Formula  Space group  Theory  Computed energy difference ΔE (absorption onset minus band gap) [eV]  Lowest photon energy with direct absorption coefficient α_dir ≥ 10 μm⁻¹ [eV]  589 nm absorption coefficient due to k-conserving transitions [per μm]  Ideal solar conversion efficiency of a 0.5 micron thick PV cell without phonon-assisted absorption [%]
monoclinic VS2Cl2  C2/m  r2SCAN+rVV10 shifted to the HSE06 gap  0.29  3.64  0.00  6.8